DFT results

According to HSE06 with spin-orbit coupling, on the junction's k-mesh, defect chalcopyrite zinc selenogallate has a calculated SOC-included band gap of the junction's host crystal of 2.42 eV.
According to HSE06 with spin-orbit coupling, on the junction's k-mesh, RbCuO (space group I4/mmm) has a calculated SOC-included band gap of the junction's host crystal of 2.76 eV.
At the HSE06 with spin-orbit coupling, on the junction's k-mesh level, Cs2SnO2 (space group P-1) shows a calculated SOC-included band gap of the junction's host crystal of 2.30 eV.
According to HSE06 with spin-orbit coupling, on the junction's k-mesh, Mg2Cu3BiO6 (space group R-3c) has a calculated SOC-included band gap of the junction's host crystal of 1.11 eV.
According to HSE06 with spin-orbit coupling, on the junction's k-mesh, MgCd3S4 (space group P-43m) has a calculated SOC-included band gap of the junction's host crystal of 2.67 eV.